{"compound": "orthorhombic TiNiSi(010) surface", "system": "5.4 Å film", "method": "PBEsol", "vacuum work function [eV]": 4.6}